Relaxed structures from a DFT study of a C vacancy near the interface of nitrided SiO2 on the polar faces of 4H-SiC

They can include metastable forms and reference structures, such as a clean host or a free molecule. Learned potentials proposed many of the starting structures, and made any amorphous part.

A periodic cell (C165H6N26O124Si244), relaxed in HSE06:
565
Lattice="10.6704 11.089 0 -11.524 11.089 0 -0.4669 -0.38 26.8402" pbc="T T T"
C -3.531 11.789 0.563
C 7.567 11.789 0.557
C 3.292 7.293 0.709
C 0.208 7.946 0.702
C 1.609 13.149 0.73
C -9.49 13.152 0.733
C 2.866 18.382 0.708
C -0.218 19.033 0.694
C -0.964 2.941 0.822
C -4.758 6.518 0.771
C -1.39 14.027 0.821
C -5.183 17.605 0.766
C 1.218 5.061 0.888
N -2.718 8.787 0.917
N 8.38 8.785 0.909
N -5.686 9.566 0.899
N 5.411 9.566 0.892
N -0.548 10.969 0.924
N 10.55 10.97 0.921
N 4.586 12.467 0.948
C 0.793 16.147 0.884
N -1.844 5.825 1.035
N -8.641 10.249 0.967
N 2.455 10.249 0.965
N -6.512 12.465 0.952
N -4.423 14.695 0.997
N 6.675 14.699 0.997
N -7.325 15.373 0.999
N 3.774 15.374 0.998
N -2.271 16.91 1.031
Si -6.066 7.855 1.31
Si 5.032 7.854 1.304
Si -1.047 9.287 1.322
Si -3.988 10.007 1.282
Si 7.109 10.007 1.273
Si -1.79 12.221 1.331
Si 9.308 12.223 1.327
Si -1.472 20.376 1.315
Si 0.769 3.334 1.446
Si 2.95 5.517 1.446
Si -3.047 7.077 1.427
Si 1.996 8.55 1.352
Si -6.953 10.758 1.39
Si 4.145 10.758 1.384
Si -9.941 11.414 1.38
Si 1.155 11.412 1.379
Si -4.837 12.99 1.374
Si 6.262 12.992 1.369
Si -7.759 13.678 1.386
Si 3.339 13.678 1.383
Si 0.344 14.42 1.443
Si 2.524 16.606 1.444
Si -3.472 18.164 1.421
Si 1.57 19.639 1.35
Si -2.316 4.138 1.457
Si -0.157 6.251 1.491
Si -2.744 15.223 1.455
Si -5.676 15.866 1.457
Si 5.421 15.868 1.459
Si -0.583 17.337 1.485
C -6.1 7.774 3.22
C 4.999 7.773 3.214
C 1.997 8.497 3.245
C -0.967 9.238 3.231
C -3.962 10.029 3.208
C 7.136 10.03 3.197
C -1.836 12.22 3.233
C 9.263 12.223 3.228
C 1.57 19.586 3.245
C -1.392 20.327 3.223
C 0.751 3.335 3.311
C -2.259 4.09 3.321
C 2.887 5.565 3.311
C -0.115 6.289 3.339
C -3.114 7.058 3.3
C -6.95 10.733 3.272
C 4.148 10.734 3.266
C -9.94 11.469 3.267
C 1.156 11.467 3.266
C -4.808 12.943 3.262
C 6.291 12.946 3.256
C -7.806 13.68 3.277
C 3.291 13.681 3.274
C 0.324 14.422 3.308
C -2.687 15.175 3.319
C -5.662 15.916 3.319
C 5.435 15.918 3.321
C 2.461 16.654 3.31
C -0.541 17.375 3.333
C -3.54 18.145 3.292
Si 0.306 1.606 3.898
Si 2.459 3.829 3.926
Si -0.543 4.564 3.942
Si -3.535 5.33 3.939
Si 4.589 6.063 3.917
Si 1.596 6.788 3.923
Si -1.403 7.539 3.925
Si -4.394 8.298 3.879
Si 6.706 8.299 3.868
Si -7.384 9.006 3.88
Si 3.715 9.006 3.874
Si 0.726 9.738 3.888
Si -2.253 10.484 3.867
Si 8.845 10.487 3.855
Si -5.242 11.228 3.897
Si 5.858 11.23 3.886
Si -8.232 11.959 3.908
Si 2.865 11.959 3.902
Si -0.123 12.693 3.897
Si -3.112 13.439 3.906
Si 7.988 13.443 3.902
Si -6.092 14.177 3.913
Si 5.006 14.179 3.91
Si 2.031 14.918 3.924
Si -0.971 15.649 3.935
Si -3.962 16.417 3.935
Si 4.161 17.152 3.92
Si 1.169 17.876 3.921
Si -1.828 18.627 3.915
Si 0.301 20.828 3.886
C 0.308 1.609 5.788
C 2.454 3.833 5.806
C -0.539 4.576 5.821
C -3.535 5.326 5.816
C 4.587 6.062 5.799
C 1.595 6.792 5.81
C -1.403 7.537 5.811
C -4.398 8.282 5.785
C 6.705 8.283 5.771
C -7.382 9.003 5.785
C 3.719 9.004 5.777
C 0.733 9.735 5.783
C -2.252 10.474 5.774
C 8.846 10.481 5.758
C -5.241 11.224 5.796
C 5.86 11.229 5.782
C -8.227 11.962 5.8
C 2.868 11.962 5.792
C -0.124 12.696 5.785
C -3.107 13.436 5.797
C 7.995 13.443 5.791
C -6.086 14.179 5.799
C 5.011 14.182 5.795
C 2.024 14.923 5.804
C -0.97 15.656 5.812
C -3.961 16.412 5.812
C 4.157 17.152 5.804
C 1.166 17.88 5.808
C -1.828 18.626 5.798
C 0.307 20.826 5.781
Si 0.744 3.337 6.417
Si -2.256 4.087 6.414
Si 2.883 5.561 6.417
Si -0.118 6.312 6.431
Si -3.113 7.05 6.43
Si -6.099 7.783 6.426
Si 5.006 7.784 6.412
Si 2.017 8.514 6.426
Si -0.967 9.253 6.434
Si -3.961 9.995 6.42
Si 7.139 9.999 6.403
Si -6.95 10.728 6.422
Si 4.152 10.731 6.405
Si -9.936 11.46 6.404
Si 1.158 11.459 6.399
Si -1.828 12.194 6.404
Si 9.271 12.2 6.396
Si -4.812 12.945 6.426
Si 6.29 12.95 6.414
Si -7.79 13.689 6.419
Si 3.305 13.689 6.411
Si 0.314 14.422 6.414
Si -2.685 15.17 6.413
Si -5.666 15.91 6.424
Si 5.43 15.912 6.426
Si 2.453 16.651 6.421
Si -0.548 17.391 6.415
Si -3.536 18.139 6.417
Si 1.586 19.602 6.428
Si -1.399 20.347 6.413
C -1.398 1.106 8.274
C 0.744 3.34 8.298
C -2.26 4.096 8.285
C -5.246 4.821 8.313
C 2.884 5.56 8.289
C -0.118 6.325 8.315
C -3.111 7.045 8.321
C -6.102 7.776 8.316
C 5.012 7.777 8.296
C -9.087 8.51 8.325
C 2.027 8.516 8.319
C -0.957 9.25 8.337
C -3.962 9.989 8.313
C 7.141 9.996 8.293
C -6.952 10.725 8.318
C 4.157 10.733 8.294
C -9.933 11.454 8.284
C 1.16 11.453 8.273
C -1.828 12.186 8.283
C -4.813 12.947 8.315
C 6.293 12.956 8.299
C -7.785 13.693 8.297
C 3.309 13.693 8.286
C 0.314 14.421 8.295
C -2.692 15.173 8.284
C -5.67 15.906 8.31
C 2.454 16.649 8.298
C -0.552 17.394 8.29
C -3.529 18.132 8.306
C -1.396 20.349 8.306
Si -0.997 2.84 8.865
Si -3.957 3.597 8.932
Si 1.173 5.1 8.897
Si -1.818 5.812 8.942
Si -4.822 6.545 8.946
Si 3.309 7.276 8.934
Si 5.434 9.496 8.928
Si 2.447 10.246 8.929
Si -11.633 10.983 8.934
Si -0.534 10.979 8.946
Si -3.532 11.713 8.941
Si 7.569 11.72 8.927
Si -6.523 12.455 8.945
Si 4.584 12.464 8.92
Si -9.483 13.169 8.891
Si 1.614 13.16 8.886
Si -1.427 13.92 8.869
Si -4.388 14.678 8.938
Si 3.72 15.413 8.947
Si 0.741 16.178 8.893
Si -2.247 16.889 8.931
Si -5.234 17.63 8.928
Si -3.102 19.86 8.933
Si -7.807 7.276 8.959
Si 0.339 8.033 9.004
Si -2.673 8.768 8.954
Si -5.672 9.492 8.952
Si -8.663 10.234 8.957
Si -7.376 15.419 8.952
Si -0.129 19.107 8.952
C -1.008 2.838 10.713
C 1.621 13.141 10.747
C -1.439 13.912 10.717
C -3.95 3.606 10.824
C 1.17 5.116 10.757
C -1.812 5.815 10.84
C -4.827 6.541 10.839
C 3.334 7.253 10.813
C -2.667 8.77 10.846
C 5.429 9.484 10.823
C 2.462 10.273 10.81
C -11.628 10.991 10.837
C -3.535 11.715 10.838
C 7.57 11.724 10.821
C -6.535 12.457 10.84
C 4.588 12.48 10.805
C -9.477 13.159 10.751
C -4.385 14.681 10.832
C 0.74 16.182 10.755
C -2.241 16.879 10.831
C -5.214 17.619 10.814
C -3.1 19.865 10.825
C -7.821 7.263 10.863
C -5.683 9.479 10.851
C -8.674 10.226 10.867
C -0.529 10.98 10.852
C -7.379 15.427 10.864
C 3.717 15.411 10.853
C -0.145 19.098 10.86
C 0.383 8.044 10.968
Si 0.735 3.341 11.142
Si 0.307 14.406 11.144
Si -1.384 1.145 11.429
Si -2.227 4.07 11.433
Si -3.114 7.042 11.44
Si 5.03 7.73 11.447
Si 7.129 9.999 11.439
Si 4.169 10.762 11.413
Si -1.813 12.221 11.442
Si -4.825 12.959 11.443
Si 6.284 12.969 11.428
Si -2.656 15.144 11.436
Si -3.516 18.13 11.426
Si -5.239 4.815 11.471
Si 2.843 5.568 11.486
Si -0.106 6.288 11.511
Si -6.118 7.746 11.493
Si -9.114 8.491 11.486
Si 2.201 8.563 11.544
Si -0.959 9.269 11.504
Si -3.976 9.993 11.46
Si -6.959 10.727 11.464
Si -9.933 11.485 11.502
Si 1.175 11.457 11.499
Si -7.823 13.7 11.465
Si 3.278 13.68 11.453
Si -5.655 15.912 11.475
Si 2.415 16.619 11.49
Si -0.542 17.354 11.489
Si -1.401 20.366 11.471
C 0.72 3.337 12.866
C 0.304 14.369 12.868
C -1.372 1.168 13.326
C -2.222 4.037 13.348
C -3.151 7.038 13.304
C -4.018 10.004 13.345
C 7.114 10.006 13.323
C 4.156 10.73 13.292
C -1.808 12.238 13.342
C -4.852 12.976 13.312
C 6.251 12.965 13.297
C -3.52 18.144 13.29
C -5.221 4.81 13.382
C 2.769 5.601 13.435
C -0.213 6.218 13.448
C -6.154 7.713 13.413
C 4.993 7.707 13.356
C -9.139 8.478 13.37
C -1.058 9.277 13.404
C -6.978 10.721 13.353
C -7.856 13.735 13.375
C 3.243 13.667 13.363
C -2.627 15.127 13.354
C -5.633 15.931 13.389
C 2.384 16.569 13.427
C -0.555 17.318 13.442
C -1.411 20.395 13.379
C 1.17 11.386 13.497
C -9.94 11.509 13.49
Si 3.626 8.962 13.584
Si 0.352 1.842 13.886
Si -2.705 2.345 13.91
Si 2.178 3.781 13.888
Si -0.415 4.361 13.891
Si -3.474 5.307 13.914
Si 6.696 8.264 13.945
Si -7.429 8.984 13.926
Si 8.802 10.549 13.933
Si 5.827 11.239 13.924
Si -5.289 11.255 13.947
Si -0.069 12.871 13.897
Si -3.126 13.438 13.927
Si 1.778 14.793 13.88
Si -0.802 15.437 13.894
Si -3.864 16.42 13.915
Si -1.845 18.662 13.949
Si 4.531 5.991 14.042
Si -1.492 7.55 13.969
Si -4.433 8.257 13.97
Si -2.332 10.543 13.955
Si 2.904 11.927 13.988
Si -8.204 11.998 14.004
Si -6.114 14.231 13.988
Si 4.975 14.193 13.98
Si -6.564 5.945 14.051
Si -10.383 9.741 14.064
Si 1.135 17.809 14.081
Si 1.395 6.764 14.166
Si 0.609 9.594 14.157
C 0.706 3.306 15.18
O 3.146 8.845 15.155
C 0.307 14.347 15.18
H -4.417 8.255 15.45
H 6.692 8.256 15.426
O -2.719 2.182 15.548
O -3.211 5.416 15.533
O -7.62 8.946 15.549
O -3.559 16.541 15.526
O -2.575 10.726 15.589
O 8.547 10.733 15.566
O 3.216 12.009 15.609
O -7.896 12.08 15.626
O -3.143 13.271 15.566
O 4.532 5.693 15.684
N -1.651 7.727 15.688
N -5.243 11.512 15.689
N 5.869 11.485 15.67
N -6.16 14.211 15.748
N 4.927 14.173 15.742
O 4.113 16.744 15.691
N -2.017 18.861 15.662
N 0.306 20.513 15.808
N 1.512 6.729 15.92
N 0.598 9.433 15.912
N 1.208 17.883 15.859
Si 1.992 8.398 16.21
Si -3.622 11.842 16.196
Si 7.488 11.836 16.172
H 0.687 3.275 16.267
Si -8.971 8.437 16.284
Si 4.62 12.532 16.275
Si -6.48 12.574 16.288
H 0.293 14.322 16.268
Si -2.188 6.275 16.439
Si -2.52 17.399 16.417
O -0.836 5.391 16.746
Si -6.522 15.604 16.724
Si 4.561 15.56 16.73
O -1.147 16.525 16.678
Si -1.047 19.862 16.69
Si -0.731 8.726 16.764
Si 0.505 6.203 17.228
Si 0.188 17.345 17.173
O -5.022 5.151 17.738
O -2.948 6.756 17.748
O 2.629 8.489 17.674
O 7.481 11.96 17.75
O -5.404 16.282 17.694
O -0.401 18.768 17.713
O -0.05 7.639 17.774
O -8.518 8.432 17.814
O -3.623 11.947 17.775
O -7.603 15.039 17.838
O 3.462 14.988 17.82
O -3.269 17.829 17.751
O -1.737 20.786 17.823
O -1.459 9.619 17.898
O -6.63 12.625 17.903
O 4.458 12.583 17.89
Si -4.275 6.33 18.546
Si -4.628 17.434 18.512
O 1.089 5.597 18.631
O 0.726 16.749 18.607
O -5.19 7.653 18.724
O 6.011 7.69 18.669
Si 3.537 13.642 18.733
Si -7.539 13.691 18.749
O 0.26 0.679 18.827
O -0.169 11.674 18.788
O 2.053 13.042 18.917
O -9.022 13.089 18.943
Si 2.478 8.839 19.241
Si -1.13 10.444 19.243
Si 10.008 10.484 19.211
Si 7.189 11.473 19.25
Si -8.653 8.867 19.346
O -5.068 10.324 19.321
O 6.021 10.346 19.293
O 2.062 10.393 19.325
Si -3.922 11.475 19.279
O -9.056 10.432 19.352
Si 1.272 11.788 19.523
Si -9.817 11.846 19.555
Si 5.541 8.842 19.704
Si -5.59 8.837 19.754
O 8.561 10.833 19.761
O -2.534 10.896 19.828
O -3.683 5.808 19.948
O 3.948 8.748 19.883
O -4.087 16.894 19.927
Si 0.657 6.381 20.024
O 1.452 7.817 19.984
O -7.18 8.804 19.993
Si 0.247 17.469 20.022
O -0.98 6.227 20.142
O -4.161 12.823 20.131
O 6.979 12.816 20.116
O -1.387 17.287 20.121
O 0.982 18.935 20.076
O 4.146 13.84 20.209
O -6.93 13.883 20.225
O -0.404 9.791 20.575
O -0.811 20.932 20.562
Si -2.725 16.588 20.746
Si -2.313 5.515 20.76
O -2.615 14.959 20.843
O -2.191 3.887 20.853
O 6.181 8.477 21.132
O 0.977 11.93 21.123
O -4.913 8.458 21.162
O -10.106 11.978 21.156
Si -3.205 2.706 21.32
Si -3.633 13.79 21.329
O 1.175 5.711 21.407
O 0.76 16.767 21.394
Si -6.414 13.705 21.742
Si 4.674 13.69 21.725
Si -10.895 10.712 21.825
Si 0.197 10.677 21.822
O -4.997 14.478 21.889
O 6.087 14.474 21.853
O 7.615 10.41 22.149
O -2.542 6.11 22.235
O -3.489 10.396 22.174
O -6.095 12.171 22.177
O 5.009 12.163 22.17
O -2.96 17.181 22.22
O -2.493 1.838 22.49
Si -4.502 9.199 22.519
Si 6.606 9.207 22.489
O -2.912 12.914 22.487
O 3.548 14.206 22.746
O -0.58 0.096 22.76
O -9.848 9.95 22.8
O 1.249 9.93 22.803
O -1.004 11.164 22.761
O -7.547 14.214 22.756
Si 1.284 5.797 23.01
Si -2.563 11.417 22.999
Si 8.53 11.427 22.992
Si 0.859 16.871 22.998
O -5.777 9.823 23.278
O 5.337 9.821 23.269
O 7.34 8.142 23.407
O 1.83 4.38 23.524
Si -3.375 6.593 23.508
O 2.335 6.927 23.469
O -3.779 8.14 23.452
Si 4.86 11.33 23.549
O 1.404 15.458 23.525
Si -3.794 17.682 23.486
O 1.905 18.007 23.462
Si -6.241 11.337 23.555
O -4.701 5.686 23.698
O -5.128 16.789 23.688
O -0.1 6.124 23.764
O -0.525 17.202 23.752
O -7.8 11.315 23.892
O 3.299 11.305 23.877
Si 3.176 3.673 24.034
Si 2.752 14.751 24.029
Si -9.068 10.372 24.163
Si 2.03 10.367 24.16
O -2.905 11.109 24.568
O 8.183 11.107 24.557
O -6.519 7.315 24.681
O 4.584 7.323 24.692
O 4.186 4.693 24.777
Si -5.815 5.861 24.841
Si 5.288 5.868 24.839
O -2.462 6.537 24.819
Si -8.112 7.529 24.796
Si 2.99 7.533 24.805
O -5.38 11.963 24.797
O 5.713 11.962 24.794
O 3.76 15.77 24.775
O -2.884 17.63 24.801
O -8.545 9.06 24.92
O 2.557 9.064 24.931
Si -0.977 6.052 25.12
O -10.013 11.235 25.139
O 1.084 11.233 25.132
O -8.887 13.643 25.072
O 2.216 13.633 25.067
Si -1.402 17.14 25.109
O -0.049 2.172 25.235
O -0.474 13.262 25.233
O -2.817 2.362 25.369
O -3.245 13.453 25.37
O -1.122 4.474 25.491
Si -3.917 11.955 25.525
Si 7.177 11.954 25.52
O -1.551 15.563 25.489
Si 1.428 1.665 25.696
Si 1.002 12.75 25.693
Si -1.36 2.914 25.846
Si -1.786 14.003 25.845
O 2.543 6.725 26.145
O 2.118 17.815 26.143
O -0.725 18.228 26.142
O -5.004 5.875 26.23
O -0.3 7.142 26.15
O -5.422 16.96 26.226
H 0.788 4.687 26.639
H 0.365 15.773 26.634
